crystal, space group, case, method, remark, result
IrAl, Pm-3m, "self-supporting film (orientation (110), thickness 2.33 nm), [1-10] transport, 11 ML slab, 300 K", PBEsol on rescaled r2SCAN geometries, not checked against measurements, Sharvin conductance per width GSh/W at a Fermi-level offset of -0.2 eV 9.00 G₀/nm; Sharvin conductance per width GSh/W at a Fermi-level offset of -0.1 eV 8.23 G₀/nm; Sharvin conductance per width GSh/W at a Fermi-level offset of +0.1 eV 8.00 G₀/nm; Sharvin conductance per width GSh/W at a Fermi-level offset of +0.2 eV 9.20 G₀/nm
Ag, Fm-3m, "self-supporting film (orientation (100), thickness 1.85 nm), [011] transport, 9 ML slab, 300 K", r²SCAN, not checked against measurements, width-normalised Sharvin conductance GSh/W 20.6 G₀/nm; conductance per unit cross-section in the ballistic limit 0.864 ×10¹⁵ S/m²; ballistic conductance per unit area relative to bulk 0.952; ratio of electrical conductivity to that of the bulk for a common constant relaxation time 0.890
ZrN, Fm-3m, "self-supporting film (orientation (110), thickness 0.65 nm), [1-10] transport, 4 ML slab, 300 K", r²SCAN, "not checked against measurements; magnetic here, unlike the bulk, perhaps spuriously; functionals differ widely on its moments", Sharvin conductance per width GSh/W at a Fermi-level offset of -0.2 eV 4.46 G₀/nm; Sharvin conductance per width GSh/W at a Fermi-level offset of -0.1 eV 5.64 G₀/nm; Sharvin conductance per width GSh/W at a Fermi-level offset of +0.1 eV 7.06 G₀/nm; Sharvin conductance per width GSh/W at a Fermi-level offset of +0.2 eV 7.70 G₀/nm
Ir, Fm-3m, "self-supporting film (orientation (100), thickness 0.19 nm), 1 monolayer, 300 K, transport along [001]", RPBE on rescaled r2SCAN geometries, not checked against measurements; the relaxation wasn't fully converged; functionals differ widely on its moments, Sharvin conductance per width GSh/W at a Fermi-level offset of -0.2 eV 9.41 G₀/nm; Sharvin conductance per width GSh/W at a Fermi-level offset of -0.1 eV 8.30 G₀/nm; Sharvin conductance per width GSh/W at a Fermi-level offset of +0.1 eV 7.94 G₀/nm; Sharvin conductance per width GSh/W at a Fermi-level offset of +0.2 eV 8.49 G₀/nm
MoSi2, I4/mmm, "self-supporting film (orientation (001), thickness 1.17 nm), atomic layers: 9, termination: Si on Mo (both faces), unrelaxed first interlayer spacing: 1.29 Å, temperature: 300 K, current direction: [110]", PBEsol + non-self-consistent spin-orbit coupling on rescaled r2SCAN geometries, not checked against measurements, Sharvin conductance per width GSh/W at a Fermi-level offset of -0.2 eV 6.65 G₀/nm; Sharvin conductance per width GSh/W at a Fermi-level offset of -0.1 eV 3.48 G₀/nm; Sharvin conductance per width GSh/W at a Fermi-level offset of +0.1 eV 5.50 G₀/nm; Sharvin conductance per width GSh/W at a Fermi-level offset of +0.2 eV 7.06 G₀/nm
Mo, Im-3m, "self-supporting film (orientation (110), thickness 0.89 nm), [1-1-1] transport, 4 ML slab, 300 K", PBEsol on rescaled r2SCAN geometries, not checked against measurements, Sharvin conductance per width GSh/W at a Fermi-level offset of -0.2 eV 18.2 G₀/nm; Sharvin conductance per width GSh/W at a Fermi-level offset of -0.1 eV 18.8 G₀/nm; Sharvin conductance per width GSh/W at a Fermi-level offset of +0.1 eV 20.6 G₀/nm; Sharvin conductance per width GSh/W at a Fermi-level offset of +0.2 eV 21.6 G₀/nm
CuAl2, I4/mcm, "self-supporting film (orientation (110), thickness 1.84 nm), ordered nitrogen adsorption at 4.9 atoms/nm² on the upper face of a slab of 17 atomic planes, each side ending in Al initially 1.35 Å from the Al plane beneath, conduction along [001] at 300 K", RPBE on rescaled r2SCAN geometries, not checked against measurements, Sharvin conductance per width GSh/W at a Fermi-level offset of -0.2 eV 15.0 G₀/nm; Sharvin conductance per width GSh/W at a Fermi-level offset of -0.1 eV 15.5 G₀/nm; Sharvin conductance per width GSh/W at a Fermi-level offset of +0.1 eV 14.3 G₀/nm; Sharvin conductance per width GSh/W at a Fermi-level offset of +0.2 eV 14.2 G₀/nm
TaN, P-6m2, "self-supporting film (orientation (0001), thickness 2.16 nm), 15 atomic layers thick, Ta-terminated top and bottom, current in the [11-20] direction at 300 K", PBEsol on rescaled r2SCAN geometries, not checked against measurements; functionals differ widely on its moments, width-normalised Sharvin conductance GSh/W 9.06 G₀/nm; conductance per unit cross-section in the ballistic limit 0.326 ×10¹⁵ S/m²; ballistic conductance per unit area relative to bulk 7.02; ratio of electrical conductivity to that of the bulk for a common constant relaxation time 6.45
TaP, I41md, "free-standing 1.09 nm thick (112) film, 10 atomic layers, unlike faces with the top one Ta-terminated, 300 K, current along [1-10]", PBEsol + non-self-consistent spin-orbit coupling on rescaled r2SCAN geometries, not checked against measurements; functionals differ widely on its moments, width-normalised Sharvin conductance GSh/W 3.51 G₀/nm; conductance per unit cross-section in the ballistic limit 0.252 ×10¹⁵ S/m²; ballistic conductance per unit area relative to bulk 6.59; ratio of electrical conductivity to that of the bulk for a common constant relaxation time 3.25
NiAl, Pm-3m, "free-standing 1.07 nm thick (111) film, 13 atomic layers, both faces Al-terminated, 300 K, current along [10-1]", r²SCAN, not checked against measurements, Sharvin conductance per width GSh/W at a Fermi-level offset of -0.2 eV 10.8 G₀/nm; Sharvin conductance per width GSh/W at a Fermi-level offset of -0.1 eV 10.1 G₀/nm; Sharvin conductance per width GSh/W at a Fermi-level offset of +0.1 eV 10.0 G₀/nm; Sharvin conductance per width GSh/W at a Fermi-level offset of +0.2 eV 10.8 G₀/nm
Al3Sc, Pm-3m, "self-supporting film (orientation (111), thickness 3.07 nm), 13 atomic planes, ordered array of 3.5 N adatoms per nm² on the upper surface, at 300 K, current flow in the [1-21] direction", PBEsol on rescaled r2SCAN geometries, not checked against measurements, Sharvin conductance per width GSh/W at a Fermi-level offset of -0.2 eV 14.4 G₀/nm; Sharvin conductance per width GSh/W at a Fermi-level offset of -0.1 eV 14.0 G₀/nm; Sharvin conductance per width GSh/W at a Fermi-level offset of +0.1 eV 13.3 G₀/nm; Sharvin conductance per width GSh/W at a Fermi-level offset of +0.2 eV 13.5 G₀/nm
RhAl, Pm-3m, "self-supporting film (orientation (110), thickness 1.47 nm), [1-10] transport, 7 ML slab, 300 K", r²SCAN, not checked against measurements, Sharvin conductance per width GSh/W at a Fermi-level offset of -0.2 eV 7.27 G₀/nm; Sharvin conductance per width GSh/W at a Fermi-level offset of -0.1 eV 6.95 G₀/nm; Sharvin conductance per width GSh/W at a Fermi-level offset of +0.1 eV 6.86 G₀/nm; Sharvin conductance per width GSh/W at a Fermi-level offset of +0.2 eV 7.80 G₀/nm
Ru, P6_3/mmc, "self-supporting film (orientation (0001), thickness 1.07 nm), 5 atomic planes, ordered array of 7.9 Cl adatoms per nm² on the upper surface, at 300 K, current flow in the [11-20] direction", RPBE on rescaled r2SCAN geometries, not checked against measurements; the adsorbed atoms are so close that they probably repel and overlap, Sharvin conductance per width GSh/W at a Fermi-level offset of -0.2 eV 16.9 G₀/nm; Sharvin conductance per width GSh/W at a Fermi-level offset of -0.1 eV 17.9 G₀/nm; Sharvin conductance per width GSh/W at a Fermi-level offset of +0.1 eV 19.1 G₀/nm; Sharvin conductance per width GSh/W at a Fermi-level offset of +0.2 eV 19.4 G₀/nm
MoP, P-6m2, "self-supporting film (orientation (10-10), thickness 1.12 nm), 8 atomic layers thick, different top and bottom surfaces, ordered adsorption of Cl (9.7 atoms/nm²) on the P-terminated top only, conduction along [0001] at 300 K", RPBE on rescaled r2SCAN geometries, not checked against measurements; the adsorbed atoms are so close that they probably repel and overlap, Sharvin conductance per width GSh/W at a Fermi-level offset of -0.2 eV 9.68 G₀/nm; Sharvin conductance per width GSh/W at a Fermi-level offset of -0.1 eV 7.61 G₀/nm; Sharvin conductance per width GSh/W at a Fermi-level offset of +0.1 eV 7.49 G₀/nm; Sharvin conductance per width GSh/W at a Fermi-level offset of +0.2 eV 7.94 G₀/nm
Cu, Fm-3m, "self-supporting film (orientation (111), thickness 3.1 nm), 15 atomic planes, ordered array of 9 F adatoms per nm² on the upper surface, at 300 K, current flow in the [10-1] direction", r²SCAN, not checked against measurements, Sharvin conductance per width GSh/W at a Fermi-level offset of -0.2 eV 34.9 G₀/nm; Sharvin conductance per width GSh/W at a Fermi-level offset of -0.1 eV 35.6 G₀/nm; Sharvin conductance per width GSh/W at a Fermi-level offset of +0.1 eV 35.5 G₀/nm; Sharvin conductance per width GSh/W at a Fermi-level offset of +0.2 eV 35.8 G₀/nm
RuAl, Pm-3m, "self-supporting film (orientation (111), thickness 0.78 nm), thickness 9 atomic layers, two Al-terminated surfaces, plus an ordered top-side F adlayer, areal density 6.5 at./nm², T = 300 K, I ∥ [10-1]", PBEsol on rescaled r2SCAN geometries, not checked against measurements, width-normalised Sharvin conductance GSh/W 5.59 G₀/nm; conductance per unit cross-section in the ballistic limit 0.560 ×10¹⁵ S/m²; ballistic conductance per unit area relative to bulk 0.409; ratio of electrical conductivity to that of the bulk for a common constant relaxation time 0.215; ballistic conductance normalized to the clean-film value in the same crystallographic direction 1.08
NiSi2, Fm-3m, "self-supporting film (orientation (110), thickness 0.76 nm), [001] transport, 4 ML slab, 300 K", r²SCAN, not checked against measurements, Sharvin conductance per width GSh/W at a Fermi-level offset of -0.2 eV 3.06 G₀/nm; Sharvin conductance per width GSh/W at a Fermi-level offset of -0.1 eV 4.09 G₀/nm; Sharvin conductance per width GSh/W at a Fermi-level offset of +0.1 eV 6.35 G₀/nm; Sharvin conductance per width GSh/W at a Fermi-level offset of +0.2 eV 6.85 G₀/nm
CoSi2, Fm-3m, "self-supporting film (orientation (100), thickness 0.71 nm), thickness 5 atomic layers, two Si-terminated surfaces, plus an ordered top-side F adlayer, areal density 7.1 at./nm², T = 300 K, I ∥ [001]", PBEsol on rescaled r2SCAN geometries, not checked against measurements, width-normalised Sharvin conductance GSh/W 6.76 G₀/nm; conductance per unit cross-section in the ballistic limit 0.739 ×10¹⁵ S/m²; ballistic conductance per unit area relative to bulk 0.917; ratio of electrical conductivity to that of the bulk for a common constant relaxation time 0.630; ballistic conductance normalized to the clean-film value in the same crystallographic direction 0.905
Rh, Fm-3m, "self-supporting film (orientation (110), thickness 1.35 nm), [1-10] transport, 10 ML slab, 300 K", PBEsol + non-self-consistent spin-orbit coupling on rescaled r2SCAN geometries, not checked against measurements; functionals differ widely on its moments, width-normalised Sharvin conductance GSh/W 27.2 G₀/nm; conductance per unit cross-section in the ballistic limit 1.58 ×10¹⁵ S/m²; ballistic conductance per unit area relative to bulk 0.691; ratio of electrical conductivity to that of the bulk for a common constant relaxation time 0.498
WSi2, I4/mmm, "free-standing 0.78 nm thick (001) film, 6 atomic layers, both faces Si-terminated and cut 1.29 Å above the next W layer, 300 K, current along [010]", PBEsol + non-self-consistent spin-orbit coupling on rescaled r2SCAN geometries, not checked against measurements, width-normalised Sharvin conductance GSh/W 6.13 G₀/nm; conductance per unit cross-section in the ballistic limit 0.609 ×10¹⁵ S/m²; ballistic conductance per unit area relative to bulk 4.65; ratio of electrical conductivity to that of the bulk for a common constant relaxation time 2.61
TiSi2, Fddd, "self-supporting film (orientation (001), thickness 0.64 nm), a shortest and c longest, 3 atomic planes, 5.1 ordered Cl adatoms per nm² on the top side, I ∥ [100] at 300 K", PBEsol on rescaled r2SCAN geometries, not checked against measurements, width-normalised Sharvin conductance GSh/W 4.56 G₀/nm; conductance per unit cross-section in the ballistic limit 0.554 ×10¹⁵ S/m²; ballistic conductance per unit area relative to bulk 0.825; ratio of electrical conductivity to that of the bulk for a common constant relaxation time 0.366; ballistic conductance normalized to the clean-film value in the same crystallographic direction 0.891
NbP, I4_1md, "self-supporting film (orientation (112), thickness 0.44 nm), [11-1] transport at 300 K, 4 atomic planes, top and bottom surfaces differ, upper one terminated by Nb", RPBE on rescaled r2SCAN geometries, "not checked against measurements; gapped, so only thermal carriers conduct and the value is very unsure", width-normalised Sharvin conductance GSh/W 0.260 G₀/nm; conductance per unit cross-section in the ballistic limit 0.0458 ×10¹⁵ S/m²; ballistic conductance per unit area relative to bulk 1.24; ratio of electrical conductivity to that of the bulk for a common constant relaxation time 0.783
TiN, Fm-3m, "self-supporting film (orientation (100), thickness 0.64 nm), 3 atomic planes, ordered array of 5.6 F adatoms per nm² on the upper surface, at 300 K, current flow in the [001] direction", PBEsol on rescaled r2SCAN geometries, not checked against measurements, Sharvin conductance per width GSh/W at a Fermi-level offset of -0.2 eV 7.10 G₀/nm; Sharvin conductance per width GSh/W at a Fermi-level offset of -0.1 eV 6.90 G₀/nm; Sharvin conductance per width GSh/W at a Fermi-level offset of +0.1 eV 6.96 G₀/nm; Sharvin conductance per width GSh/W at a Fermi-level offset of +0.2 eV 7.70 G₀/nm
NiSi, Pnma, "self-supporting film (orientation (100), thickness 1.28 nm), atomic layers: 20, termination: Si on Ni (both faces), unrelaxed first interlayer spacing: 0.87 Å, temperature: 300 K, current direction: [001]", PBEsol on rescaled r2SCAN geometries, not checked against measurements, width-normalised Sharvin conductance GSh/W 6.37 G₀/nm; conductance per unit cross-section in the ballistic limit 0.387 ×10¹⁵ S/m²; ballistic conductance per unit area relative to bulk 0.756; ratio of electrical conductivity to that of the bulk for a common constant relaxation time 0.393
Os, P6_3/mmc, "self-supporting film (orientation (11-20), thickness 0.41 nm), [0001] transport, 3 ML slab, 300 K", r²SCAN, "not checked against measurements; magnetic here, unlike the bulk, perhaps spuriously; functionals differ widely on its moments; another spin state competes", Sharvin conductance per width GSh/W at a Fermi-level offset of -0.2 eV 5.59 G₀/nm; Sharvin conductance per width GSh/W at a Fermi-level offset of -0.1 eV 4.22 G₀/nm; Sharvin conductance per width GSh/W at a Fermi-level offset of +0.1 eV 4.46 G₀/nm; Sharvin conductance per width GSh/W at a Fermi-level offset of +0.2 eV 5.36 G₀/nm
Mo3Si, Pm-3n, "free-standing 0.78 nm thick (110) film, 9 atomic layers, both faces Si-terminated, 300 K, current along [001]", PBEsol + non-self-consistent spin-orbit coupling on rescaled r2SCAN geometries, not checked against measurements, width-normalised Sharvin conductance GSh/W 5.06 G₀/nm; conductance per unit cross-section in the ballistic limit 0.507 ×10¹⁵ S/m²; ballistic conductance per unit area relative to bulk 0.630; ratio of electrical conductivity to that of the bulk for a common constant relaxation time 0.357
Al, Fm-3m, "free-standing 0.4 nm thick (100) film, 2 atomic layers, 300 K, current along [001]", PBEsol on rescaled r2SCAN geometries, not checked against measurements, width-normalised Sharvin conductance GSh/W 8.94 G₀/nm; conductance per unit cross-section in the ballistic limit 1.72 ×10¹⁵ S/m²; ballistic conductance per unit area relative to bulk 1.11; ratio of electrical conductivity to that of the bulk for a common constant relaxation time 0.977
PtAl, P2_13, "self-supporting film (orientation (110), thickness 0.69 nm), 12-atomic-layer slab, Al-terminated on both sides, unrelaxed spacing of 0.65 Å to the subsurface Al/Pt layer, T = 300 K, transport along [001]", PBEsol + non-self-consistent spin-orbit coupling on rescaled r2SCAN geometries, not checked against measurements, width-normalised Sharvin conductance GSh/W 4.53 G₀/nm; conductance per unit cross-section in the ballistic limit 0.510 ×10¹⁵ S/m²; ballistic conductance per unit area relative to bulk 2.58; ratio of electrical conductivity to that of the bulk for a common constant relaxation time 1.96
PtSi, Pnma, "self-supporting film (orientation (010), thickness 0.18 nm), 1 monolayer, 300 K, transport along [100]", PBEsol + non-self-consistent spin-orbit coupling on rescaled r2SCAN geometries, "not checked against measurements; as cut, the layer is separate chains rather than a bonded sheet; partly reconstructed from the ideal cut", Sharvin conductance per width GSh/W at a Fermi-level offset of -0.2 eV 1.63 G₀/nm; Sharvin conductance per width GSh/W at a Fermi-level offset of -0.1 eV 1.27 G₀/nm; Sharvin conductance per width GSh/W at a Fermi-level offset of +0.1 eV 0.707 G₀/nm; Sharvin conductance per width GSh/W at a Fermi-level offset of +0.2 eV 0.859 G₀/nm
WC, P-6m2, "self-supporting film (orientation (10-10), thickness 1.77 nm), [0001] transport at 300 K, 14 atomic planes, top and bottom surfaces differ, upper one terminated by C", RPBE on rescaled r2SCAN geometries, not checked against measurements; functionals differ widely on its moments, Sharvin conductance per width GSh/W at a Fermi-level offset of -0.2 eV 11.9 G₀/nm; Sharvin conductance per width GSh/W at a Fermi-level offset of -0.1 eV 12.1 G₀/nm; Sharvin conductance per width GSh/W at a Fermi-level offset of +0.1 eV 11.7 G₀/nm; Sharvin conductance per width GSh/W at a Fermi-level offset of +0.2 eV 11.3 G₀/nm
RuSi, Pm-3m, "free-standing 0.21 nm thick (110) film, 1 atomic layer, 300 K, current along [1-10]", r²SCAN, "not checked against measurements; magnetic here, unlike the bulk, perhaps spuriously", width-normalised Sharvin conductance GSh/W 4.25 G₀/nm; conductance per unit cross-section in the ballistic limit 1.60 ×10¹⁵ S/m²; ballistic conductance per unit area relative to bulk 3.71; ratio of electrical conductivity to that of the bulk for a common constant relaxation time 3.69; percentage of ballistic conductance carried by majority-spin electrons 52 %
NbAs, I4_1md, "self-supporting film (orientation (112), thickness 1.13 nm), [11-1] transport at 300 K, 10 atomic planes, top and bottom surfaces differ, upper one terminated by Nb", r²SCAN, "not checked against measurements; magnetic here, unlike the bulk, perhaps spuriously; functionals differ widely on its moments; very sensitive to the Fermi level", width-normalised Sharvin conductance GSh/W 1.06 G₀/nm; conductance per unit cross-section in the ballistic limit 0.0725 ×10¹⁵ S/m²; ballistic conductance per unit area relative to bulk 2.44; ratio of electrical conductivity to that of the bulk for a common constant relaxation time 1.22; percentage of ballistic conductance carried by majority-spin electrons 94 %